Calculated properties

With PBE, we obtain for TiBiSc₂O₆ (R3, No. 146) (remark: doubtful: it includes the strain energy of another functional's geometry) a formation energy of -2.72 eV per atom.

With AM05, we obtain for BAl₅N₆ (P3m1, No. 156) (remark: doubtful: it includes the strain energy of another functional's geometry) a formation energy of -1.31 eV per atom.